Relaxed structures from a DFT study of the gas-phase ligand exchange Nb((CH3)3CN)(N(CH3)2)3 + AlH(CH3)2 → NbH((CH3)3CN)(N(CH3)2)2 + Al(N(CH3)2)(CH3)2

They can include metastable forms and fragments. Learned potentials proposed many of the starting structures.

The products' complex (1 Al, 12 C, 34 H, 4 N and 1 Nb atoms, singlet), relaxed in ωB97X-D3(BJ):
52
pbc="F F F"
Nb 0.5 0.811 0.089
C -2.706 0.927 -2.215
H -3.085 0.101 -1.594
H -2.819 1.867 -1.653
H -3.324 0.984 -3.126
C -1.232 0.7 -2.576
C -1.062 -0.641 -3.304
H -1.619 -0.639 -4.255
H 0.001 -0.828 -3.523
H -1.441 -1.469 -2.686
C -0.724 1.851 -3.457
H -0.803 2.805 -2.915
H -1.314 1.919 -4.386
H 0.331 1.694 -3.726
N -0.446 0.679 -1.362
C -0.317 0.997 3.069
H -0.897 0.684 3.957
H -0.307 2.099 3.023
H 0.717 0.652 3.226
N -0.878 0.431 1.837
C -2.237 0.95 1.642
H -2.673 0.53 0.728
H -2.888 0.682 2.495
H -2.223 2.049 1.543
C 1.082 -2.177 -0.457
H 0.167 -2.158 -1.059
H 1.923 -1.849 -1.095
H 1.277 -3.221 -0.148
N 0.937 -1.303 0.713
C 2.146 -1.406 1.539
H 3.047 -1.148 0.956
H 2.093 -0.731 2.405
H 2.272 -2.429 1.936
C 3.14 1.75 0.698
H 4.068 1.154 0.784
H 2.583 1.632 1.647
H 3.416 2.818 0.628
N 2.326 1.336 -0.432
C 2.983 1.526 -1.707
H 3.926 0.948 -1.761
H 2.325 1.193 -2.52
H 3.234 2.591 -1.874
Al -0.712 -1.491 1.717
C -0.405 -2.328 3.475
H 0.396 -1.864 4.076
H -0.145 -3.396 3.364
H -1.323 -2.297 4.089
C -2.118 -2.24 0.564
H -3.108 -2.195 1.052
H -2.208 -1.713 -0.4
H -1.929 -3.305 0.336
H 0.054 2.471 0.642

An intermediate (1 Al, 12 C, 34 H, 4 N and 1 Nb atoms, singlet), relaxed in ωB97X-D3(BJ):
52
pbc="F F F"
Nb -0.437 0.213 0.29
C 1.461 1.884 -2.74
H 1.675 2.283 -3.745
H 2.259 1.173 -2.477
H 1.493 2.718 -2.022
C 0.089 1.192 -2.709
C -1.013 2.183 -3.114
H -1.023 3.05 -2.437
H -1.999 1.696 -3.058
H -0.857 2.544 -4.143
C 0.091 -0.004 -3.674
H 0.834 -0.754 -3.364
H 0.336 0.325 -4.697
H -0.897 -0.487 -3.699
N -0.187 0.739 -1.364
C -2.585 -1.492 -1.102
H -2.628 -2.598 -1.093
H -1.985 -1.175 -1.962
H -3.619 -1.122 -1.238
N -2.005 -0.991 0.134
C -2.812 -1.395 1.278
H -2.411 -0.986 2.214
H -3.855 -1.044 1.166
H -2.831 -2.496 1.378
C 1.902 -1.667 -0.566
H 1.098 -2.373 -0.815
H 2.131 -1.069 -1.463
H 2.801 -2.253 -0.299
N 1.489 -0.804 0.542
C 2.502 0.228 0.809
H 2.181 0.866 1.646
H 3.469 -0.228 1.084
H 2.656 0.87 -0.076
C -1.295 2.044 2.563
H -0.634 2.587 3.266
H -1.489 1.052 2.99
H -2.254 2.593 2.514
N -0.683 1.943 1.245
C -0.461 3.265 0.684
H -1.411 3.822 0.57
H 0.195 3.866 1.344
H 0.017 3.192 -0.299
Al 0.917 -1.704 2.168
C 0.181 -3.47 1.71
H -0.396 -3.893 2.552
H 0.976 -4.201 1.476
H -0.5 -3.432 0.842
C 2.244 -1.544 3.612
H 1.876 -2.024 4.536
H 3.19 -2.051 3.351
H 2.494 -0.501 3.87
H -0.292 -0.57 2.321

The reactants' complex (1 Al, 12 C, 34 H, 4 N and 1 Nb atoms, singlet), relaxed in ωB97X-D3(BJ):
52
pbc="F F F"
Nb -0.255 -0.344 0.718
C -1.456 0.818 -2.419
H -1.712 0.935 -3.484
H -1.804 1.714 -1.879
H -1.994 -0.054 -2.024
C 0.057 0.642 -2.236
C 0.527 -0.646 -2.926
H 0.011 -1.518 -2.498
H 1.61 -0.78 -2.782
H 0.318 -0.616 -4.008
C 0.782 1.849 -2.85
H 0.469 2.782 -2.359
H 0.56 1.932 -3.926
H 1.874 1.748 -2.74
N 0.392 0.557 -0.806
C -1.641 -2.733 -0.552
H -2.205 -3.525 -0.022
H -0.581 -3.023 -0.574
H -2.012 -2.706 -1.595
N -1.807 -1.446 0.104
C -3.211 -1.085 0.2
H -3.325 -0.115 0.702
H -3.681 -1.01 -0.8
H -3.779 -1.847 0.769
C 2.216 -2.127 1.176
H 2.641 -1.387 0.489
H 2.783 -2.074 2.125
H 2.374 -3.133 0.743
N 0.803 -1.877 1.397
C 0.203 -2.858 2.285
H -0.883 -2.702 2.365
H 0.361 -3.885 1.904
H 0.638 -2.808 3.301
C -1.474 2.251 1.775
H -2.547 2.489 1.898
H -1.156 2.578 0.777
H -0.906 2.833 2.524
N -1.244 0.827 1.936
C -1.678 0.321 3.226
H -1.163 0.84 4.055
H -2.768 0.459 3.36
H -1.463 -0.754 3.319
Al 1.896 1.42 -0.011
C 1.777 3.38 0.194
H 0.749 3.771 0.278
H 2.251 3.894 -0.661
H 2.319 3.712 1.098
C 3.647 0.751 -0.647
H 3.594 -0.207 -1.192
H 4.11 1.483 -1.332
H 4.361 0.609 0.185
H 1.422 0.664 1.42
